First-principles data

Formula	Space group	System	Method	Perpendicular relaxation of the outermost sulfur atoms away from the slab's central plane [Å]	Perpendicular relaxation of the outermost magnesium atoms away from the slab's central plane [Å]	Perpendicular relaxation of the outermost chromium atoms away from the slab's central plane [Å]
monoclinic Mg5CrS6	C2/m, #12	(131) surface plane, top layer Mg5CrS6, then Mg5CrS6	r2SCAN	0.07	-0.13	-0.01